Al(CH3)2 adsorbed on Al-terminated RuAl(100) precovered with 1.9 tmm per nm², 1.07 nm² cell, tmm: trimethylenemethane by rev-vdW-DF2 => shortest adsorbate-to-substrate Al–Ru bond distance 2.47 Å, shortest aluminum-aluminum bond from adsorbate to surface 2.55 Å, shortest adsorbate-to-substrate C–Al bond distance 2.32 Å, maximum Al–C bond distance in the adsorbate 2.10 Å, maximum C–H bond distance in the adsorbate 1.11 Å